DFT results

Crystal, Symmetry, Functional, Remark, Result, expt.
Rb8Tl11, R-3c, DFT-r2SCAN, "metallic, and in good metals electrons carry most of the heat", "bulk-to-shear modulus ratio 1.55; longitudinal wave velocity 1.82 km s⁻¹; transverse elastic wave velocity v_t 1.07 km s⁻¹; average speed of sound 1.19 km s⁻¹; T_D 100 K; κ_L,min 0.18 W m-1 K-1", -
α-sodamide, -, DFT-r2SCAN, -, mass density 1.44 g cm⁻³, density 1.39 g/cm³ (orthorhombic)
dititanium nitride, #166, DFT-r2SCAN, -, "mean ε2 over 800–2500 nm (interband only, no Drude term) 35", -
NbPdZn2, #123, DFT-r2SCAN, -, "CIELAB lightness L* 73; a* coordinate in CIELAB color space 11; CIELAB b* (+ yellow, − blue) -2; C* value in CIELAB color space 12", -
MgNiCu, Imma, DFT-r2SCAN, -, number of 3d electrons per nickel atom in filled states 9.0; occupied Ni 3d band centre relative to E_F -1.54 eV; number of 3d electrons per copper atom in filled states 9.8; occupied Cu 3d band centre relative to E_F -3.23 eV, -
SrAsS3, #1, r2SCAN+rVV10, -, atomic volume 27.5 Å^3/atom, -
LaMnInSe3, P21/m, r2SCAN+rVV10, -, magnetic moment 0.00 μ_B/atom, -
La3Mg4Pt4, #71, DFT-r2SCAN, -, bulk modulus K 76 GPa, -
Ag5Ga4, #71, DFT-r2SCAN, -, electric field gradient V_zz at Ga -1.72 ×10²¹ V/m²; Ga quadrupolar asymmetry parameter η_Q 0.37; Ga quadrupolar coupling constant C_Q (absolute value) 7.10 MHz; position of the highest-frequency peak in the gallium NQR spectrum 3.63 MHz, -
Fe(SeO4)F, #15, r2SCAN+U, -, electric field gradient V_zz at Fe 2.05 ×10²¹ V/m²; Fe quadrupolar asymmetry parameter η_Q 0.18; electric field gradient V_zz at Se -2.79 ×10²¹ V/m²; Se quadrupolar asymmetry parameter η_Q 0.82; electric field gradient V_zz at F 11.8 ×10²¹ V/m²; F quadrupolar asymmetry parameter η_Q 0.20, -
ordered Rb0.5Li0.5BBr4, #148, r2SCAN+rVV10 shifted to the HSE06 gap, -, long-wavelength index of refraction 1.83; optical dielectric constant 3.35; optical constant n at 589 nm 1.86; optical anisotropy Δn in the long-wavelength limit 0.009; optical anisotropy Δn (589 nm) 0.010; reciprocal dispersive power 39, -
VSnSb, #70, DFT-r2SCAN, -, DOS at the Fermi level 0.55 per eV per atom, -